According to HSE06 ΔSCF on r2SCAN+rVV10 geometries, a surface Hf atom (bonded to 4 F and 4 O; 2.2 Å below the adsorbate-free surface's top heavy atom) beside intact adsorbed dicobalt hexacarbonyl tert-butylacetylene on monoclinic HfO2 (-111) surface after fluorination (18.3 × 10¹⁴ F atoms/cm²) (adsorption density 0.76 nm⁻²) (remark: its lab check passed, but had no case like this; the surface is metastable, as it has a lower form; its calibration, in a metal, may not carry over; a bond of the surface opens; less sure, as electrons probably drifted into a level that the hole pulls down; less sure for a transition metal in a compound) has a binding energy Eb of the hafnium 4f7/2 level with respect to the vacuum level of the surface without adsorbates (calibrated to one measured line) of 24.87 eV.